Within HSE06, an O vacancy with added S near the interface of amorphous Al<sub>2</sub>O<sub>3</sub> on β-Ga<sub>2</sub>O<sub>3</sub>(-201) (depth 1.1 Å in β-Ga<sub>2</sub>O<sub>3</sub> (from interface 1)) (remark: one site in one model; this method missed its lab check) is found to have an ε(+2/0) − E<sub>VBM</sub>(β-Ga<sub>2</sub>O<sub>3</sub>) of 1.80 eV.